With r2SCAN+U, we obtain for Ba1 O6 W2 (space group C2/m) (at 300 K) a median mean free path of heat-carrying phonons of 13 nm, a median group velocity v$_g$ of the heat carriers of 2.2 km s⁻¹ and a median τ$_{ph}$ (heat carriers) of 6.6 ps.

Calculations on wurtzite beryllium selenide (at 300 K) with r2SCAN yield a median mean free path of heat-carrying phonons of 120 nm, a median group velocity v$_g$ of the heat carriers of 3.1 km s⁻¹ and a median τ$_{ph}$ (heat carriers) of 36 ps.

With r2SCAN, we obtain for AgCrTeF2 (space group P4/mmm) (at 300 K) a median mean free path of heat-carrying phonons of 11 nm, a median group velocity v$_g$ of the heat carriers of 3.5 km s⁻¹ and a median τ$_{ph}$ (heat carriers) of 2.4 ps.

With r2SCAN, we obtain for double perovskite strontium copper tungstate (at 300 K) a median mean free path of heat-carrying phonons of 9.8 nm, a median group velocity v$_g$ of the heat carriers of 2.4 km s⁻¹ and a median τ$_{ph}$ (heat carriers) of 3.7 ps.

With r2SCAN, we obtain for Ca3 Ga1 Na3 P4 (space group P6$_3$mc) (at 300 K) a median mean free path of heat-carrying phonons of 30 nm, a median group velocity v$_g$ of the heat carriers of 3.0 km s⁻¹ and a median τ$_{ph}$ (heat carriers) of 9.7 ps.

Calculations on Hf5Si3 (space group P63/mcm) (at 600 K) with r2SCAN yield a median mean free path of heat-carrying phonons of 59 nm, a median group velocity v$_g$ of the heat carriers of 2.6 km s⁻¹ and a median τ$_{ph}$ (heat carriers) of 26 ps.

Calculations on Ca6 Ni5 O15 (space group P2$_1$) (at 300 K) with r2SCAN+U yield a median mean free path of heat-carrying phonons of 20 nm, a median group velocity v$_g$ of the heat carriers of 3.4 km s⁻¹ and a median τ$_{ph}$ (heat carriers) of 5.7 ps.

With r2SCAN+U, we obtain for h-MnScO$_3$ (at 600 K) a median mean free path of heat-carrying phonons of 21 nm, a median group velocity v$_g$ of the heat carriers of 4.4 km s⁻¹ and a median τ$_{ph}$ (heat carriers) of 3.2 ps.

Calculations on In1 Mg2 O6 Ta1 (space group R3) (at 300 K) with r2SCAN yield a median mean free path of heat-carrying phonons of 65 nm, a median group velocity v$_g$ of the heat carriers of 3.4 km s⁻¹ and a median τ$_{ph}$ (heat carriers) of 17 ps.

Calculations on Ge1 Se2 Sn1 (space group Pmc2$_1$) (at 300 K) with r2SCAN+rVV10 yield a median mean free path of heat-carrying phonons of 14 nm, a median group velocity v$_g$ of the heat carriers of 1.5 km s⁻¹ and a median τ$_{ph}$ (heat carriers) of 9.1 ps.

With r2SCAN, we obtain for Ga3 In1 O6 (space group Cm) (at 300 K) a median mean free path of heat-carrying phonons of 12 nm, a median group velocity v$_g$ of the heat carriers of 2.7 km s⁻¹ and a median τ$_{ph}$ (heat carriers) of 4.6 ps.

With r2SCAN+rVV10, we obtain for Cs1 Mn1 P1 (space group P4/nmm) (at 300 K) a median mean free path of heat-carrying phonons of 37 nm, a median group velocity v$_g$ of the heat carriers of 1.7 km s⁻¹ and a median τ$_{ph}$ (heat carriers) of 17 ps.